{"formula": "tetragonal Rb2Cu(O2)Cl4", "sg": "I4/mmm", "xc": "r²SCAN+rVV10", "hole density of states mass [m_e]": 12, "effective density of valence states at 300 K [per cm³]": 1e+21}
{"formula": "triclinic FeMo2O8(O2)", "sg": "P-1", "xc": "r²SCAN+rVV10", "hole density of states mass [m_e]": 10, "effective density of valence states at 300 K [per cm³]": 8.1e+20, "distance to the next valence band of its spin [eV]": 0.03}